Computed values

Task: estimate the LC-ωPBE-D3(BJ)/SMD//B3LYP-D4 result for breaking of the Ti–O bond in the TiO2 model compound Ti(OH)3-OTi(OH)3 by the HO2⁻ ion (its O–O bond remaining unbroken) under aqueous conditions (pathway with the entering group first bound to the metal, at 1 M etchant with 3 more explicit waters) (remark: this method missed its lab check; in ωB97M-V/SMD it lies below a neighboring minimum, so is no barrier from that side; includes the metal's uptake of water; the metal may hold too few waters; forms with a further bridge, which can be much lower, were left out).
Answer: free energy of the third activated complex (H transfer) relative to the sum of the individual reactant free energies at 25 °C -46.5 kJ/mol

Task: estimate the ωB97M-V/C-PCM//B3LYP-D4 result for the breaking of the Si-N bond by HF2⁻(aq) in SiN_x modeled as the cluster Si(NHSiH3)F2-NHSiH3 (associative pathway, 3 additional explicit waters, etchant concentration 1 mol/L) (remark: this method missed its lab check).
Answer: TS3 free energy referenced to the free reactants (Si-O bond making, 25 °C) 29.0 kJ/mol, ΔG(INT4) vs. separated reactants (adduct, 25 °C) 7.1 kJ/mol and ΔG(TS4) vs. separated reactants (Si-N breaks, H transfer, 25 °C) 8.3 kJ/mol

Task: estimate the ωB97M-V/C-PCM//B3LYP-D4 result for the aqueous cleavage of the Si-Si bond of SiH(OSiH3)2-SiH3 (a cluster model of silicon's native oxide) by water (helped by NH3) (associative pathway, 3 additional explicit waters, etchant concentration 1 mol/L) (remark: this method missed its lab check; in ωB97M-V/SMD it lies below a neighboring minimum, so is no barrier from that side).
Answer: free energy of the third activated complex (H transfer) relative to the sum of the individual reactant free energies at 25 °C 20.9 kJ/mol

Q: What does ωB97M-V/C-PCM//B3LYP-D4 give for the aqueous cleavage of the Si-C bond of Si(OH)3-CH3 (a cluster model of a low-k organosilicate) by acid hydrolysis with H3O⁺ (6 further explicit waters, etchant at 1 mol/L, dissociative path) (remark: this method missed its lab check; no saddle was found, so a constrained structure stands in for it; probably too high, as the hydronium must stay beside the bond)?
A: The ΔG of TS3 vs. separated reactants (Si-O bond forming, 3 H transfers, 25 °C) is 148.5 kJ/mol.

Task: estimate the ωB97M-V/C-PCM//B3LYP-D4 result for Ta-O bond breaking by HF2⁻(aq) in Ta2O5 modeled as a TaO(OH)2-OTaO(OH)2 cluster (no additional explicit waters, 1 M etchant, path with the incoming group binding the metal first) (remark: this method missed its lab check; no saddle was found, so a constrained structure stands in for it; includes the metal's uptake of water; the metal may hold too few waters; with so few waters the separated reactants lie too high, so the etchant seems too reactive; forms with a further bridge, which can be much lower, were left out).
Answer: Gibbs free energy of TS3 (Ta-O bond cleavage) relative to the separated reactants at 25 °C -76.2 kJ/mol

Q: What does r2SCAN-D4/SMD//B3LYP-D4 give for breaking of the Sn–O bond in the SnO2 model compound Sn(OH)3-OSn(OH)3 by the HO2⁻ ion (its O–O bond remaining unbroken) under aqueous conditions (pathway with the entering group first bound to the metal, at 1 M etchant with 3 more explicit waters) (remark: this method missed its lab check; no saddle was found, so a constrained structure stands in for it; includes the metal's uptake of water; the metal may hold too few waters; forms with a further bridge, which can be much lower, were left out)?
A: The Gibbs free energy of TS3 (Sn-O bond cleavage) relative to the separated reactants at 25 °C is -114.4 kJ/mol.

Q: What does r2SCAN-D4/SMD//B3LYP-D4 give for rupture of the Si-O bond in the BSG cluster model Si(OH)3-OB(OH)2 by HF with H3PO4 (aq) (microsolvated by 3 additional H2O, c(preassociated etchant) = 1 mol/L, associative path) (remark: this method missed its lab check; in ωB97M-V/SMD it lies below a neighboring minimum, so is no barrier from that side)?
A: The free energy of the third activated complex (H transfer) relative to the sum of the individual reactant free energies at 25 °C is 2.4 kJ/mol and the G_rel of the 4th TS (Si–O bond-breaking step, 25 °C, separated reactants as reference) is 13.1 kJ/mol.

Task: estimate the ωB97M-V/SMD//B3LYP-D4 result for the aqueous cleavage of the Si-N bond of Si(NHSiH3)(OH)2-NHSiH3 (a cluster model of silicon nitride) by OH⁻ with N(CH3)4⁺ (3 further explicit waters, etchant at 1 mol/L, its parts already together, associative path) (remark: this method missed its lab check; in ωB97M-V/SMD it lies below a neighboring minimum, so is no barrier from that side).
Answer: Gibbs free energy change from the isolated reactants to the third transition state (coupled Si-N cleavage and H transfer) at 25 °C 28.8 kJ/mol

Task: estimate the PBE0-D3(BJ)/SMD//B3LYP-D4 result for the cleavage by HF of the Si–N bond of Si(SiH3)2(NH2)–NHSiH3, a silicon-rich silicon nitride cluster, in aqueous medium (associative pathway, 3 additional explicit waters, etchant concentration 1 mol/L) (remark: this method missed its lab check; no saddle was found, so a constrained structure stands in for it; in ωB97M-V/SMD it lies below a neighboring minimum, so is no barrier from that side).
Answer: Gibbs free energy of TS3 (Si-N bond cleavage) relative to the separated reactants at 25 °C 0.7 kJ/mol

Task: estimate the PBE0-D3(BJ)/SMD//B3LYP-D4 result for aqueous Si-N scission of Si(NH2)F2-NHSiH3 (SiN cluster model) by 2 HF (microsolvated by 3 additional H2O, c(preassociated etchant) = 1 mol/L, associative path) (remark: this method missed its lab check; in ωB97M-V/SMD it lies below a neighboring minimum, so is no barrier from that side).
Answer: Gibbs free energy of TS3 (2 H transfers) relative to the separated reactants at 25 °C -43.5 kJ/mol

Task: estimate the ωB97M-V/SMD//B3LYP-D4 result for the aqueous-phase Si–O bond cleavage of Si(NH2)3–OSiH3 (silicon oxynitride cluster) by HF alongside HCl (microsolvated by 3 additional H2O, c(preassociated etchant) = 1 mol/L, associative path) (remark: this method missed its lab check; in ωB97M-V/SMD it lies below a neighboring minimum, so is no barrier from that side).
Answer: free energy of the third activated complex (H transfer) relative to the sum of the individual reactant free energies at 25 °C -84.0 kJ/mol and Gibbs free energy of the fifth transition state (Si–O bond cleavage) relative to the separated reactants at 25 °C -74.8 kJ/mol

Q: What does r2SCAN-D4/SMD//B3LYP-D4 give for cleavage of the scandium-nitrogen (Sc-N) bond of the ScN model cluster ScCl2(H2O)-NHSc(OH)2(H2O) by H2O2 in water, the O-O bond of H2O2 remaining whole (pathway with the entering group first bound to the metal, at 1 M etchant with 3 more explicit waters) (remark: this method missed its lab check; no saddle was found, so a constrained structure stands in for it; includes the metal's uptake of water; the metal may hold too few waters; forms with a further bridge, which can be much lower, were left out)?
A: The Gibbs free energy of TS3 (Sc-N bond cleavage) relative to the separated reactants at 25 °C is -63.0 kJ/mol.

Q: What does ωB97M-V/SMD//B3LYP-D4 give for the aqueous cleavage of the Si-N bond of Si(OSi(OH)3)(OH)2-NHSiH3 (a cluster model of nitride with silica on it) by water (helped by NH3) (associative pathway, 3 additional explicit waters, etchant concentration 1 mol/L) (remark: this method missed its lab check; in ωB97M-V/SMD it lies below a neighboring minimum, so is no barrier from that side)?
A: The Gibbs free energy of TS3 (Si-N bond cleavage) relative to the separated reactants at 25 °C is 18.9 kJ/mol.

Task: estimate the LC-ωPBE-D3(BJ)/SMD//B3LYP-D4 result for the aqueous cleavage of the Ti-O bond of Ti(OH)3-OSi(OH)3 (a cluster model of a silicate of Ti) by HCl (3 further explicit waters, etchant at 1 mol/L, its parts already together, a path on which the metal first binds the new group) (remark: this method missed its lab check; the vibrations don't confirm a saddle; includes the metal's uptake of water; the metal may hold too few waters; forms with a further bridge, which can be much lower, were left out).
Answer: Gibbs free energy of TS3 (Ti-O bond cleavage) relative to the separated reactants at 25 °C -1.1 kJ/mol

Task: estimate the PBE0-D3(BJ)/SMD//B3LYP-D4 result for the aqueous cleavage of the Si-O bond of SiF-O at a corner of the prism Si6O9, on the edge between its two triangles, whose other corners bear H (a cluster model of SiO2) by acid hydrolysis with H3O⁺ (associative pathway, 3 additional explicit waters, etchant concentration 1 mol/L) (remark: this method missed its lab check; in ωB97M-V/SMD it lies below a neighboring minimum, so is no barrier from that side; probably too high, as the hydronium must stay beside the bond).
Answer: free energy of the third activated complex (H transfer) relative to the sum of the individual reactant free energies at 25 °C 99.2 kJ/mol

Q: What does PBE0-D3(BJ)/SMD//B3LYP-D4 give for Sc-O bond breaking by HF2⁻(aq) in Sc2O3 modeled as a Sc(OH)F(H2O)-OSc(OH)2(H2O) cluster (pathway with the entering group first bound to the metal, at 1 M etchant with 3 more explicit waters) (remark: this method missed its lab check; in ωB97M-V/SMD it lies below a neighboring minimum, so is no barrier from that side; includes the metal's uptake of water; the metal may hold too few waters; forms with a further bridge, which can be much lower, were left out)?
A: The Gibbs free energy of TS3 (2 H transfers) relative to the separated reactants at 25 °C is -89.3 kJ/mol.

Q: What does r2SCAN-D4/SMD//B3LYP-D4 give for aqueous Si–N cleavage of the Si(NH2)3-NHSiH3 cluster model of SiN_x with water as the reactant and H3PO4 as the promoter (associative pathway, 3 additional explicit waters, etchant concentration 1 mol/L) (remark: this method missed its lab check; in ωB97M-V/SMD it lies below a neighboring minimum, so is no barrier from that side)?
A: The free energy of the third activated complex (H transfer) relative to the sum of the individual reactant free energies at 25 °C is -57.7 kJ/mol.

Q: What does PBE0-D3(BJ)/SMD//B3LYP-D4 give for breaking of the Hf–O bond in the HfO2 model compound Hf(OH)3-OHf(OH)3 by the HO2⁻ ion (its O–O bond remaining unbroken) under aqueous conditions (pathway with the entering group first bound to the metal, at 1 M etchant with 3 more explicit waters) (remark: this method missed its lab check; in ωB97M-V/SMD it lies below a neighboring minimum, so is no barrier from that side; includes the metal's uptake of water; the metal may hold too few waters; forms with a further bridge, which can be much lower, were left out)?
A: The free energy of the third activated complex (H transfer) relative to the sum of the individual reactant free energies at 25 °C is -124.2 kJ/mol.

Q: What does r2SCAN-D4/SMD//B3LYP-D4 give for the aqueous cleavage of the Si-O bond of Si(OSiH3)2(OH)-OSiH3 (a cluster model of SiO2) by H3PO4 with H3O⁺ (3 further explicit waters, etchant at 1 mol/L, its parts already together, associative path) (remark: this method missed its lab check; in ωB97M-V/SMD it lies below a neighboring minimum, so is no barrier from that side)?
A: The Gibbs free energy of TS3 (Si-O bond cleavage) relative to the separated reactants at 25 °C is 73.7 kJ/mol.

Task: estimate the LC-ωPBE-D3(BJ)/SMD//B3LYP-D4 result for the silicon nitride wet-etch step in which aqueous HF with HCl breaks the Si-N bond of the model cluster Si(NHSiH3)F2-NHSiH3 (microsolvated by 3 additional H2O, c(preassociated etchant) = 1 mol/L, associative path) (remark: this method missed its lab check).
Answer: TS3 free energy referenced to the free reactants (Si-O bond making, 25 °C) -5.0 kJ/mol, ΔG(INT4) vs. separated reactants (adduct, 25 °C) -77.4 kJ/mol, relative Gibbs energy of TS4 (hydrogen transfer, 25 °C, separated reactants taken as zero) -65.6 kJ/mol, relative Gibbs energy of intermediate 5 (adduct, 25 °C, separated reactants = 0) -65.6 kJ/mol, Gibbs free energy of the fifth transition state (Si–N bond cleavage) relative to the separated reactants at 25 °C -16.3 kJ/mol and Gibbs free energy of the product complex relative to the separated reactants at 25 °C -73.2 kJ/mol

Q: What does r2SCAN-D4/SMD//B3LYP-D4 give for In-O bond breaking by HF2⁻(aq) in In2O3 modeled as an InF2(H2O)-OIn(OH)2(H2O) cluster (pathway with the entering group first bound to the metal, at 1 M etchant with 3 more explicit waters) (remark: this method missed its lab check; in ωB97M-V/SMD it lies below a neighboring minimum, so is no barrier from that side; includes the metal's uptake of water; the metal may hold too few waters; forms with a further bridge, which can be much lower, were left out)?
A: The Gibbs free energy of TS3 (2 H transfers) relative to the separated reactants at 25 °C is -87.4 kJ/mol.